Calculated properties

hexagonal close-packed metallic silver by GGA-PBE (remark: doubtful: it includes the strain energy of another functional's geometry) => energy relative to the fcc structure -1.11 meV/atom
hexagonal close-packed palladium by GGA-PBE (remark: doubtful) => energy relative to the fcc structure 26.41 meV/atom